HSE06-D3(BJ)//r2SCAN+rVV10 run on amorphous Si3N4 surface with 4.3 NH2 nm⁻² and 4.3 NH nm⁻², reaction [CH3O3S]* + MoO2Cl2 → Cl* + [CH3O3S]MoO2Cl at a full inhibitor layer of methanesulfonic acid (bound by MeSO3H + NH2* → CH3SO3* + NH3; 3.4 per nm²), 1.16 nm² supercell (remark: not checked against measurements; its edge-sharing tetrahedra may be unusually reactive; one patch of a glass that a learned potential made; the slab has a lower form) finished: reaction energy (from the separated reactants to the adsorbed products) = -0.18 eV, reaction energy (from the separated reactants to the separated products) = 0.86 eV
optB88-vdW//PBE0-D3(BJ) run on the gas-phase reaction MoBr4 → MoBr3 + Br (remark: not checked against measurements) finished: reaction enthalpy at 298 K = 306.7 kJ/mol